{"formula": "substitutional Si on the C site near the interface of SiO2 on the polar faces of 4H-SiC, model 3", "case": "interface 2: SiO2 on the (000-1) C-polar face of 4H-SiC, site 0.5 Å into the 4H-SiC, 4 Si neighbours", "xc": "TASK", "remark": "one site in one model; shallow levels aren't counted; includes a wider rearrangement of the stack", "stable charge with the Fermi level at the VBM of 4H-SiC [e]": 1, "stable charge with the Fermi level at the CBM of 4H-SiC [e]": 0.00}
{"formula": "cubic SrTiO3 (Pm-3m) with a 6.25% Nb fraction on the Ti sublattice (1.0×10²¹ cm⁻³)", "case": "periodically doped with neutral impurities, r2SCAN cell parameters from before doping, excluding SOC", "xc": "DFT (r2SCAN)", "remark": "the same calculation in HSE06 missed its lab check; forms that distort the whole host were lower", "Fermi level above the valence band edge [eV]": 2.532, "optical effective mass of the electrons [m_e]": 0.718, "unscreened plasma energy [eV]": 1.42}